First-principles data

Calculations on a vacuum-separated HfO₂ (001) slab containing 6 cation planes and constructed from the non-centrosymmetric orthorhombic structure (space group Pca2_1) (polar axis c, with 2 H2O taken up on each face and 1 × (H⁺ taken off on the positive face and H⁺ added on the negative face) per 26 Å² cell) with HSE06 on r2SCAN+rVV10 geometries (remark: not checked against measurements; rough, as the bare film leaves this phase) yield an energy change from the bare film (per cell, taking up H2O, negative if favorable) of -4.831 eV.